First-principles data

According to r2SCAN on HSE06 geometries, the (V_Ga + Al_Ga) complex in wurtzite GaN (charge 0, spin 3/2, about Cs symmetry, nucleus: Ga with 4 N at 1.93 to 1.95 Å, 1.93 Å from the atom with the most spin, mean of 2 alike) has a quadrupole coupling eQVzz/h of ⁶⁹Ga of -6.90 MHz and a net spin on the atom (in its Voronoi cell) of -0.004 electrons.